Calculated properties

## first transition state in the aqueous cleavage of the Ge-O bond of Ge(OH)2F-OSiH3 (a cluster model of SiGe's oxide) by HF with H3O⁺, 3 further explicit waters, etchant at 1 mol/L, its parts already together, associative path; at this point: Ge-F forms and H transfer
B3LYP-D4/C-PCM results
Ge–O_LG distance (LG: leaving group): 1.747 Å
magnitude of the imaginary vibrational frequency: 133 cm^-1
incipient Ge–F bond length: 2.439 Å
entering group–reaction centre–leaving group angle: 81 deg